rock-salt CaO, biaxially strained by -3.6% in the (110) plane by GLLB-SC → mh* (harmonic average over directions) 1.059 m_e
Ne in Im-3m by DFT (LDA) (remark: doubtful) → mh* (harmonic average over directions) 3.602 m_e
rhombohedral CsBrF2 in R-3m, fixed CsClF2 cell by HLE17 (remark: doubtful) → mh* (harmonic average over directions) 5.286 m_e
trigonal NaGeBiTe3 in P3m1, +2% [0001] uniaxial strain by DFT-PBEsol → mh* (harmonic average over directions) 0.396 m_e, strain energy 1.290 meV per atom, stress along the uniaxial loading direction (positive for tension) 0.756 GPa